DFT results

We ran r2SCAN on Ca₂MgMoN₄ [No. 31] and found that its nearest-neighbour Mo–N distance is 1.83 angstrom, its nearest-neighbour Mg–N distance is 2.04 angstrom and its nearest-neighbour Ca–N distance is 2.27 angstrom.

When SrPt₂GaSi [No. 129] is calculated with r2SCAN, the nearest-neighbour Pt–Si distance is 2.42 angstrom, the nearest-neighbour Pt–Ga distance is 2.59 angstrom and the nearest-neighbour Sr–Pt distance is 3.26 angstrom.